Calculated properties

GdZn2 (Fd-3m) by DFT (PBEsol) => largest spin polarisation along any direction of a current that phonons alone scatter 0.00 %, size of the mean spin polarisation of a current that phonons alone scatter 0.00 %, phonon-limited resistivity at 300 K along the best direction 46.52 μΩ cm
Fe3GaGe2 (P6/mmm) by DFT (PBEsol) => largest spin polarisation along any direction of a current that phonons alone scatter 0.00 %, size of the mean spin polarisation of a current that phonons alone scatter 0.00 %, phonon-limited resistivity at 300 K along the best direction 17.39 μΩ cm